First-principles data

LC-ωPBE-D3(BJ)/SMD//B3LYP-D4 run on the aqueous cleavage of the Si-N bond of Si(NH2)2(OH)-NHSiH3 (a cluster model of silicon nitride) by water, 3 further explicit waters, in pure water, associative path (remark: this method missed its lab check; the change with temperature is unreliable; ωB97M-V's Si-N barriers are far below those from measured etch rates) finished: decadic logarithm of the Eyring–Polanyi rate per bond in s⁻¹ at 80 °C in neat water = 3.0, decadic logarithm of the Eyring–Polanyi rate per bond in s⁻¹ at 160 °C in neat water = 3.5
ωB97M-V/C-PCM//B3LYP-D4 run on aqueous reaction of the HF2⁻ ion with Ti(OH)3-NHTi(OH)3 (a model cluster for the oxidised surface of titanium nitride) that breaks the Ti–N bond, 3 further explicit waters, etchant at 1 mol/L, a path on which the metal first binds the new group (remark: this method missed its lab check; the change with temperature is unreliable; the metal has fewer neighbors than in many solids, so may react far more easily than its film; the metal may hold too few waters; ωB97M-V's barriers on metals are below measured ones; forms with a further bridge, which can be much lower, were left out) finished: log10 of the Eyring rate constant per bond (s⁻¹) at 80 °C and 1 M etchant = 8.9
PBE0-D3(BJ)/SMD//B3LYP-D4 run on aqueous oxidation of the Si-H bond of Si(BH3⁻)(SiH3)(OH)-H (a cluster model of silicon with boron) by H2O2, 3 further explicit waters, etchant at 1 mol/L, one-step oxidation (remark: this method missed its lab check; the change with temperature is unreliable; B3LYP-D4 and ωB97M-V disagree, so the saddle may be misplaced) finished: log10 of the Eyring rate constant per bond (s⁻¹) at 80 °C and 1 M etchant = -5.1
PBE0-D3(BJ)/SMD//B3LYP-D4 run on H3PO4 attack on a Si(OH)3-OSiF3 cluster representing SiO2 with Si–O bond rupture in aqueous medium, 3 further explicit waters, etchant at 1 mol/L, associative path (remark: this method missed its lab check; the change with temperature is unreliable) finished: log10 of the Eyring rate constant per bond (s⁻¹) at 80 °C and 1 M etchant = 1.5, log10 of the Eyring rate constant per bond (s⁻¹) at 160 °C and 1 M etchant = 1.5
r²SCAN-D4/SMD//B3LYP-D4 run on HF2⁻ attack on Si(GeH3)F2–H (molecular model of SiGe) in water with rupture of the Si–H bond, 3 further explicit waters, etchant at 1 mol/L, associative path (remark: this method missed its lab check; the change with temperature is unreliable) finished: log10 of the Eyring rate constant per bond (s⁻¹) at 80 °C and 1 M etchant = 7.8
LC-ωPBE-D3(BJ)/SMD//B3LYP-D4 run on wet-etch step in which aqueous HF2⁻ breaks the In-P bond of the InP cluster model In(OH)2(H2O)-PH2, 3 further explicit waters, etchant at 1 mol/L, a path on which the metal first binds the new group (remark: this method missed its lab check; the change with temperature is unreliable; the metal has fewer neighbors than in many solids, so may react far more easily than its film; the metal may hold too few waters; ωB97M-V's barriers on metals are below measured ones) finished: log10 of the Eyring rate constant per bond (s⁻¹) at 80 °C and 1 M etchant = 3.6
PBE0-D3(BJ)/SMD//B3LYP-D4 run on aqueous Ta–N bond cleavage by H2O in TaO(OH)2-NHTaO(OH)2 (oxidized Ta nitride surface cluster), 3 further explicit waters, in pure water, hydrolysis (remark: this method missed its lab check; the change with temperature is unreliable; the metal has fewer neighbors than in many solids, so may react far more easily than its film; the metal may hold too few waters; ωB97M-V's barriers on metals are below measured ones; forms with a further bridge, which can be much lower, were left out) finished: decadic logarithm of the Eyring–Polanyi rate per bond in s⁻¹ at 80 °C in neat water = 6.8, decadic logarithm of the Eyring–Polanyi rate per bond in s⁻¹ at 160 °C in neat water = 8.0
r²SCAN-D4/SMD//B3LYP-D4 run on HCl attack on an In(OH)F(H2O)-OIn(OH)2(H2O) cluster representing In2O3 with In–O bond rupture in aqueous medium, 3 further explicit waters, etchant at 1 mol/L, its parts already together, a path on which the metal first binds the new group (remark: this method missed its lab check; the change with temperature is unreliable; the metal has fewer neighbors than in many solids, so may react far more easily than its film; the metal may hold too few waters; ωB97M-V's barriers on metals are below measured ones; forms with a further bridge, which can be much lower, were left out) finished: log10 of the reaction rate per bond in 1/s from the Eyring equation at 80 °C with the preassociated etchant complex at 1 M = 6.2